{"compound": "isolated La⁰–La⁰ atom pair", "system": "most stable electronic state found within the spin-unrestricted approach", "method": "scalar-relativistic r²SCAN", "net unpaired electron count at an internuclear distance of 1.5 Å": 4, "net unpaired electron count at an internuclear distance of 1.6 Å": 4, "net unpaired electron count at an internuclear distance of 1.8 Å": 4, "net unpaired electron count at an internuclear distance of 2 Å": 4, "net unpaired electron count at an internuclear distance of 2.6 Å": 6}
{"compound": "an isolated pair of neutral Mo and Pd atoms", "system": "lowest electronic state found, spin-unrestricted", "method": "scalar-relativistic ωB97M-V", "remark": "unlike r2SCAN's", "net unpaired electron count at an internuclear distance of 0.5 Å": 4, "net unpaired electron count at an internuclear distance of 1.6 Å": 2}
{"compound": "sodium–argon neutral-atom pair in isolation", "system": "most stable electronic state found within the spin-unrestricted approach", "method": "scalar-relativistic r²SCAN", "net unpaired electron count at an internuclear distance of 1.8 Å": 1, "net unpaired electron count at an internuclear distance of 2 Å": 1, "net unpaired electron count at an internuclear distance of 2.2 Å": 1, "net unpaired electron count at an internuclear distance of 2.4 Å": 1, "net unpaired electron count at an internuclear distance of 2.6 Å": 1, "net unpaired electron count at an internuclear distance of 2.8 Å": 1}
{"compound": "chlorine–cobalt neutral-atom pair in isolation", "system": "most stable electronic state found within the spin-unrestricted approach", "method": "scalar-relativistic r²SCAN", "net unpaired electron count at an internuclear distance of 0.2 Å": 0.00, "net unpaired electron count at an internuclear distance of 0.25 Å": 0.00, "net unpaired electron count at an internuclear distance of 0.3 Å": 4, "net unpaired electron count at an internuclear distance of 0.35 Å": 0.00, "net unpaired electron count at an internuclear distance of 0.4 Å": 0.00, "net unpaired electron count at an internuclear distance of 0.45 Å": 0.00}
{"compound": "tantalum–osmium neutral-atom pair in isolation", "system": "most stable electronic state found within the spin-unrestricted approach", "method": "scalar-relativistic Hartree-Fock", "remark": "unlike r2SCAN's", "net unpaired electron count at an internuclear distance of 0.6 Å": 3}
{"compound": "isolated Xe⁰–Xe⁰ atom pair", "system": "most stable electronic state found within the spin-unrestricted approach", "method": "scalar-relativistic r²SCAN", "net unpaired electron count at an internuclear distance of 4 Å": 0.00}
{"compound": "technetium–lutetium neutral-atom pair in isolation", "system": "most stable electronic state found within the spin-unrestricted approach", "method": "scalar-relativistic r²SCAN", "net unpaired electron count at an internuclear distance of 1.5 Å": 0.00, "net unpaired electron count at an internuclear distance of 1.6 Å": 0.00, "net unpaired electron count at an internuclear distance of 1.8 Å": 2, "net unpaired electron count at an internuclear distance of 2 Å": 2}
{"compound": "molybdenum–mercury neutral-atom pair in isolation", "system": "most stable electronic state found within the spin-unrestricted approach", "method": "scalar-relativistic ωB97M-V", "remark": "unlike r2SCAN's", "net unpaired electron count at an internuclear distance of 0.9 Å": 2, "net unpaired electron count at an internuclear distance of 1.3 Å": 2, "net unpaired electron count at an internuclear distance of 1.4 Å": 2, "net unpaired electron count at an internuclear distance of 1.8 Å": 4}
{"compound": "an isolated pair of neutral F and Pb atoms", "system": "lowest electronic state found, spin-unrestricted", "method": "scalar-relativistic PBE0", "remark": "unlike r2SCAN's", "net unpaired electron count at an internuclear distance of 0.35 Å": 3, "net unpaired electron count at an internuclear distance of 0.9 Å": 1}
{"compound": "lithium–scandium neutral-atom pair in isolation", "system": "most stable electronic state found within the spin-unrestricted approach", "method": "scalar-relativistic CCSD(T)", "remark": "unlike r2SCAN's", "net unpaired electron count at an internuclear distance of 0.15 Å": 2}
{"compound": "an isolated pair of neutral N and Mg atoms", "system": "lowest electronic state found, spin-unrestricted", "method": "scalar-relativistic r²SCAN", "net unpaired electron count at an internuclear distance of 0.7 Å": 1, "net unpaired electron count at an internuclear distance of 0.8 Å": 1, "net unpaired electron count at an internuclear distance of 0.9 Å": 1, "net unpaired electron count at an internuclear distance of 1 Å": 1, "net unpaired electron count at an internuclear distance of 1.1 Å": 1, "net unpaired electron count at an internuclear distance of 1.2 Å": 1}
{"compound": "an isolated pair of neutral Fe and Cd atoms", "system": "lowest electronic state found, spin-unrestricted", "method": "scalar-relativistic MP2", "remark": "less sure, as one determinant describes the pair poorly; unlike r2SCAN's", "net unpaired electron count at an internuclear distance of 1.3 Å": 0.00}
{"compound": "an isolated pair of neutral O and Si atoms", "system": "lowest electronic state found, spin-unrestricted", "method": "scalar-relativistic r²SCAN", "net unpaired electron count at an internuclear distance of 0.35 Å": 2, "net unpaired electron count at an internuclear distance of 0.4 Å": 2, "net unpaired electron count at an internuclear distance of 0.45 Å": 2, "net unpaired electron count at an internuclear distance of 0.5 Å": 2, "net unpaired electron count at an internuclear distance of 0.6 Å": 2, "net unpaired electron count at an internuclear distance of 0.7 Å": 2}
{"compound": "an isolated pair of neutral Kr and I atoms", "system": "lowest electronic state found, spin-unrestricted", "method": "scalar-relativistic PBE0", "remark": "unlike r2SCAN's", "net unpaired electron count at an internuclear distance of 0.5 Å": 3}
{"compound": "an isolated pair of neutral In and Hf atoms", "system": "lowest electronic state found, spin-unrestricted", "method": "scalar-relativistic r²SCAN", "net unpaired electron count at an internuclear distance of 0.9 Å": 3, "net unpaired electron count at an internuclear distance of 1 Å": 5, "net unpaired electron count at an internuclear distance of 1.1 Å": 5, "net unpaired electron count at an internuclear distance of 1.2 Å": 5, "net unpaired electron count at an internuclear distance of 1.3 Å": 5, "net unpaired electron count at an internuclear distance of 1.4 Å": 5}
{"compound": "krypton–antimony neutral-atom pair in isolation", "system": "most stable electronic state found within the spin-unrestricted approach", "method": "scalar-relativistic PBE0", "remark": "unlike r2SCAN's", "net unpaired electron count at an internuclear distance of 0.4 Å": 1, "net unpaired electron count at an internuclear distance of 0.5 Å": 3}
{"compound": "isolated Fe⁰–Fe⁰ atom pair", "system": "most stable electronic state found within the spin-unrestricted approach", "method": "scalar-relativistic MP2", "remark": "less sure, as one determinant describes the pair poorly; unlike r2SCAN's", "net unpaired electron count at an internuclear distance of 1.6 Å": 2, "net unpaired electron count at an internuclear distance of 1.8 Å": 4, "net unpaired electron count at an internuclear distance of 2 Å": 6}
{"compound": "cadmium–rhenium neutral-atom pair in isolation", "system": "most stable electronic state found within the spin-unrestricted approach", "method": "scalar-relativistic r²SCAN", "net unpaired electron count at an internuclear distance of 1.1 Å": 3, "net unpaired electron count at an internuclear distance of 1.2 Å": 3, "net unpaired electron count at an internuclear distance of 1.3 Å": 3, "net unpaired electron count at an internuclear distance of 1.4 Å": 3, "net unpaired electron count at an internuclear distance of 1.5 Å": 3, "net unpaired electron count at an internuclear distance of 1.6 Å": 3}
{"compound": "nitrogen–niobium neutral-atom pair in isolation", "system": "most stable electronic state found within the spin-unrestricted approach", "method": "scalar-relativistic ωB97M-V", "remark": "unlike r2SCAN's", "net unpaired electron count at an internuclear distance of 0.5 Å": 0.00, "net unpaired electron count at an internuclear distance of 0.8 Å": 2, "net unpaired electron count at an internuclear distance of 0.9 Å": 2, "net unpaired electron count at an internuclear distance of 1 Å": 2}
{"compound": "argon–rhenium neutral-atom pair in isolation", "system": "most stable electronic state found within the spin-unrestricted approach", "method": "scalar-relativistic r²SCAN", "net unpaired electron count at an internuclear distance of 2.2 Å": 5, "net unpaired electron count at an internuclear distance of 2.4 Å": 5, "net unpaired electron count at an internuclear distance of 2.6 Å": 5, "net unpaired electron count at an internuclear distance of 2.8 Å": 5, "net unpaired electron count at an internuclear distance of 3 Å": 5, "net unpaired electron count at an internuclear distance of 3.25 Å": 5}
{"compound": "sulfur–rubidium neutral-atom pair in isolation", "system": "most stable electronic state found within the spin-unrestricted approach", "method": "scalar-relativistic r²SCAN", "net unpaired electron count at an internuclear distance of 1.1 Å": 1, "net unpaired electron count at an internuclear distance of 1.2 Å": 1, "net unpaired electron count at an internuclear distance of 1.3 Å": 1, "net unpaired electron count at an internuclear distance of 1.4 Å": 1, "net unpaired electron count at an internuclear distance of 1.5 Å": 1, "net unpaired electron count at an internuclear distance of 1.6 Å": 1}
{"compound": "phosphorus–titanium neutral-atom pair in isolation", "system": "most stable electronic state found within the spin-unrestricted approach", "method": "scalar-relativistic r²SCAN", "net unpaired electron count at an internuclear distance of 0.15 Å": 1, "net unpaired electron count at an internuclear distance of 0.2 Å": 1, "net unpaired electron count at an internuclear distance of 0.25 Å": 1, "net unpaired electron count at an internuclear distance of 0.3 Å": 3, "net unpaired electron count at an internuclear distance of 0.35 Å": 3, "net unpaired electron count at an internuclear distance of 0.4 Å": 1}
{"compound": "sulfur–chromium neutral-atom pair in isolation", "system": "most stable electronic state found within the spin-unrestricted approach", "method": "scalar-relativistic CCSD(T)", "remark": "unlike r2SCAN's", "net unpaired electron count at an internuclear distance of 1.5 Å": 2}
{"compound": "vanadium–tellurium neutral-atom pair in isolation", "system": "most stable electronic state found within the spin-unrestricted approach", "method": "scalar-relativistic MP2", "remark": "unlike r2SCAN's", "net unpaired electron count at an internuclear distance of 1.1 Å": 1, "net unpaired electron count at an internuclear distance of 1.4 Å": 3}
{"compound": "vanadium–barium neutral-atom pair in isolation", "system": "most stable electronic state found within the spin-unrestricted approach", "method": "scalar-relativistic ωB97M-V", "remark": "unlike r2SCAN's", "net unpaired electron count at an internuclear distance of 1.8 Å": 1}
{"compound": "zinc–palladium neutral-atom pair in isolation", "system": "most stable electronic state found within the spin-unrestricted approach", "method": "scalar-relativistic LDA", "remark": "unlike r2SCAN's", "net unpaired electron count at an internuclear distance of 0.3 Å": 2}
{"compound": "krypton–tellurium neutral-atom pair in isolation", "system": "most stable electronic state found within the spin-unrestricted approach", "method": "scalar-relativistic r²SCAN", "net unpaired electron count at an internuclear distance of 0.7 Å": 0.00, "net unpaired electron count at an internuclear distance of 0.8 Å": 0.00, "net unpaired electron count at an internuclear distance of 0.9 Å": 0.00, "net unpaired electron count at an internuclear distance of 1 Å": 0.00, "net unpaired electron count at an internuclear distance of 1.1 Å": 0.00, "net unpaired electron count at an internuclear distance of 1.2 Å": 0.00}
{"compound": "zinc–rhenium neutral-atom pair in isolation", "system": "most stable electronic state found within the spin-unrestricted approach", "method": "scalar-relativistic r²SCAN", "net unpaired electron count at an internuclear distance of 1.4 Å": 3, "net unpaired electron count at an internuclear distance of 1.5 Å": 3, "net unpaired electron count at an internuclear distance of 1.6 Å": 3, "net unpaired electron count at an internuclear distance of 1.8 Å": 3, "net unpaired electron count at an internuclear distance of 2 Å": 5, "net unpaired electron count at an internuclear distance of 2.2 Å": 5}
{"compound": "phosphorus–cadmium neutral-atom pair in isolation", "system": "most stable electronic state found within the spin-unrestricted approach", "method": "scalar-relativistic r²SCAN", "net unpaired electron count at an internuclear distance of 0.25 Å": 1, "net unpaired electron count at an internuclear distance of 0.3 Å": 3, "net unpaired electron count at an internuclear distance of 0.35 Å": 1, "net unpaired electron count at an internuclear distance of 0.4 Å": 1, "net unpaired electron count at an internuclear distance of 0.45 Å": 1, "net unpaired electron count at an internuclear distance of 0.5 Å": 1}
{"compound": "beryllium–technetium neutral-atom pair in isolation", "system": "most stable electronic state found within the spin-unrestricted approach", "method": "scalar-relativistic r²SCAN", "remark": "spin-contaminated, so the true ground state's may differ", "net unpaired electron count at an internuclear distance of 1.3 Å": 3, "net unpaired electron count at an internuclear distance of 1.4 Å": 3, "net unpaired electron count at an internuclear distance of 1.8 Å": 3, "net unpaired electron count at an internuclear distance of 2 Å": 3}
{"compound": "carbon–zirconium neutral-atom pair in isolation", "system": "most stable electronic state found within the spin-unrestricted approach", "method": "scalar-relativistic r²SCAN", "net unpaired electron count at an internuclear distance of 1.2 Å": 0.00, "net unpaired electron count at an internuclear distance of 1.3 Å": 0.00, "net unpaired electron count at an internuclear distance of 1.4 Å": 0.00}
{"compound": "palladium–hafnium neutral-atom pair in isolation", "system": "most stable electronic state found within the spin-unrestricted approach", "method": "scalar-relativistic r²SCAN", "net unpaired electron count at an internuclear distance of 0.35 Å": 0.00, "net unpaired electron count at an internuclear distance of 0.45 Å": 4, "net unpaired electron count at an internuclear distance of 0.5 Å": 4, "net unpaired electron count at an internuclear distance of 0.6 Å": 4, "net unpaired electron count at an internuclear distance of 0.7 Å": 4, "net unpaired electron count at an internuclear distance of 0.8 Å": 2}